First-principles data

H-covered 4H-SiC(11-20), reaction H(g) + H* → H2(g) (abstraction by a radical) at a surface Si atom, lateral cell area of 1.07 nm² by ωB97M-V//r²SCAN+rVV10 with a CCSD(T) cluster correction (remark: r2SCAN+rVV10 missed its lab check on barriers; no saddle was found) → overall barrier (largest rise from any state to a later one, desorption included) 0.08 eV
zinc-blende AlP, substitutional Mg impurity at the Al site, 1×10²⁰ cm⁻³ of defects in the -1 charge state, neglecting phonon-carrier scattering by PBEsol (partly with r²SCAN force constants) + T-matrix and Boltzmann transport (remark: the same calculation in r2SCAN missed its lab check on dopants that give free carriers; the defect's scattering is probably a little low) → mean phonon-defect scattering rate from the force-constant change alone (1 THz) 0.067 ns⁻¹, mean phonon-defect scattering rate from the force-constant change alone (1.5 THz) 0.39 ns⁻¹, mean phonon-defect scattering rate from the force-constant change alone (2 THz) 1.9 ns⁻¹, mean phonon-defect scattering rate from the force-constant change alone (3 THz) 76 ns⁻¹, mean phonon-defect scattering rate from the force-constant change alone (4 THz) 63 ns⁻¹, mean phonon-defect scattering rate from the force-constant change alone (6 THz) 36 ns⁻¹
GaN (space group P6₃mc, no. 186), substitutional Ni on the Ga site at a pure-screw threading dislocation (b = c), screw dislocation, b = [0001], line parallel to b, lowest-energy core configuration found, 1 defect per 10.4 Å of dislocation length by DFT-r2SCAN (remark: not checked against measurements) → transition level above the bulk valence band (+1/0, at the core) 1.28 eV, transition level above the bulk valence band (0/-1, at the core) 2.01 eV, transition level above the bulk valence band (0/-1, in the bulk) 1.51 eV
Si0.5Ge0.5(100)-(2×1), with one F on each dimer atom, etch step F2(g) → F (on a further Ge) + F (on its neighbour Ge and a further Ge), with the surface's Ge-Ge parted (the first reaction of F2 near the Si-Ge back bond of (*Ge)(*Si)SiF2; once the site has reacted with 1 F2), at a site where one Si atom starts bonded to F at 1.59, F at 1.59, Si at 2.34, Ge at 2.38 Å, 1.22 nm² cell by r²SCAN+rVV10 (remark: this method missed its lab check on barriers; another bond may react more easily; one random arrangement of the alloy; the saddle may be that of another motion) → activation barrier (from the adsorbed state) 0.05 eV, transition-state energy (relative to the separated reactants) -0.18 eV, reverse barrier 4.55 eV, overall barrier (largest rise from any state to a later one) 0.05 eV
gaseous ScMe⁺, doublet, cation of: methylscandium by ωB97X-D3(BJ) → Sc-C distance 2.128 Å
unsupported (111) nanosheet comprising 5 cationic layers of m-ZrO₂ (P21/c), 49 Å² surface cell, 2 O swapped for NH on each of the top and bottom faces by r²SCAN+rVV10 (remark: not checked against measurements) → spacing between cation layers 1 and 2 (counted from the surface, mean of both faces) 2.798 Å, spacing between cation layers 2 and 3 (counted from the surface, mean of both faces) 2.841 Å
L10 CdPd by DFT-PBEsol (remark: not checked against measurements) → Fermi surface area summed over both spins 26.2 Å⁻², mean Fermi velocity 11.8 ×10⁵ m/s, density of states at the Fermi level 0.235 states/(eV atom)
an isolated pair of neutral Zr and Re atoms, lowest electronic state found, classical scattering by the repulsive part of the potential, Zr striking Re at rest, by laboratory energy by scalar-relativistic r²SCAN (remark: not checked against measurements) → nuclear stopping cross section (at 149 eV) 309 eV Å², nuclear stopping cross section (at 447 eV) 633 eV Å², nuclear stopping cross section (at 1490 eV) 1250 eV Å², nuclear stopping cross section (at 4470 eV) 2090 eV Å²
undercoordinated Si atom with three O neighbours near the interface in model 2 of SiO₂ on Si(110), 3.5 angstroms inside the SiO₂ (amorphous) from interface 1 by DFT-HSE06 (remark: one site in one model) → net spin moment (charge state +1) 0.00 μB, length of the Si atom's shortest bond, to O (charge state +1) 1.587 Å, intrinsic atomic orbital (IAO) charge of the Si atom (charge state +1) 1.83 e
coincidence interface of Al-terminated θ-CuAl2(001) with O-terminated α-quartz SiO2(0001), periodic interface cell with 3:5 surface cells, 15° between the lattices, SiO₂ strain 3.5% × -0.4% by RPBE (remark: the same calculation in r2SCAN missed its lab check; an idealized interface; the partner is strained, as a thick film wouldn't be; a lower structure may exist; the partner has distorted; the bare oxygen-rich face may have a lower form) → work of adhesion 4.71 J/m², work of separation (each face keeping its interfacial atoms) 4.71 J/m²
CCO* → C2* + O* on Rh(111) with 7.9 × 10¹⁴ O atoms/cm² present beforehand, lateral cell area: 1.01 nm² by harmonic transition-state theory on optB88-vdW//rev-vdW-DF2 (remark: the same calculation in rev-vdW-DF2 missed its lab check on clean surfaces' barriers; the layer rearranges into a higher form than its reference, and a lower one may exist; the search may have missed a lower arrangement of the layer) → log10 of the forward rate constant in s⁻¹ (200 °C) -26.5, log10 of the forward rate constant in s⁻¹ (300 °C) -19.8, log10 of the forward rate constant in s⁻¹ (400 °C) -15.1, log10 of the backward rate constant in s⁻¹ (300 °C, per site at unit coverages) 6.2
amorphous SiO2 of ordinary density, built by bond switching, reaction Si-O + HF → Si-F + H-O of one molecule with one Si-O bond, at one 1.62 Å bond picked as typical, with the attacked Si bonded to 4 O, and the leaving O to 2 Si at an angle of 157° to the bond by transition-state theory on r²SCAN+rVV10 (remark: not checked against measurements; the glass is a bond-switching model; no tunnelling or back reaction) → log10 of the prefactor in s⁻¹ (including the zero-point term, 25 °C) 12.9, log10 of the rate constant in s⁻¹ (once the molecule is beside the bond, 400 °C) 0.5, log10 of the rate per bond in s⁻¹ (in equilibrium with the gas at 1 bar, 400 °C) -3.8, log10 of the prefactor in s⁻¹ (including the zero-point term, 400 °C) 12.3, log10 of the rate constant in s⁻¹ (once the molecule is beside the bond, 900 °C) 5.3, log10 of the rate per bond in s⁻¹ (in equilibrium with the gas at 1 bar, 900 °C) 0.1
non-crystalline In–Ga–Zn oxide with [In]:[Ga]:[Zn] = 1:3:6, Zn atom (neighbours O at 1.93, 1.95, 1.98 and 2.16 Å; nearest metal Ga at 2.76 Å; 4.8 Å from the defect) at an O vacancy (charge +1; the missing O was bonded to 2 Ga and 2 Zn; nearest metals Ga at 1.8 Å, Zn at 2.2 Å, Zn at 2.4 Å, Ga at 3.0 Å and Zn at 3.1 Å) by DFT-r2SCAN (remark: a learned potential made the glass; it may ionize in a larger cell; this form is never the stable one in HSE06) → net s spin on the atom (in its PAW sphere) 0.008 electrons, net p spin on the atom (in its PAW sphere) 0.005 electrons, net d spin on the atom (in its PAW sphere) 0.003 electrons
amorphous Si₃N₄ with 4.3 NH₂ and 4.3 NH per 100 Å² of surface, reaction N-H* + HfCl4 → N-HfCl3* + HCl at a full inhibitor layer of HCOOH (bound by HCOOH + NH2* → CHO2* + NH3; 4.3 per nm²), less one molecule per cell,, in-plane cell area 1.16 nm², pressure of the gas 10 Pa by transition-state theory on rev-vdW-DF2//r²SCAN+rVV10 (remark: not checked against measurements; its edge-sharing tetrahedra may be unusually reactive; one patch of a glass that a learned potential made; the slab has a lower form; with estimated vibrations) → log10 of the rate constant of the reaction from the adsorbed state in s⁻¹ (250 °C) -1.0
Al₃Zr₄ (space group P6/mmm, no. 191) by DFT-PBEsol (remark: not checked against measurements) → Fermi surface area summed over both spins 19.8 Å⁻², mean Fermi velocity 5.04 ×10⁵ m/s, density of states at the Fermi level 0.532 states/(eV atom)
Chevrel-phase Mo₃S₄, at the r2SCAN equilibrium geometry by LAK → mean Fermi velocity 2.01 ×10⁵ m/s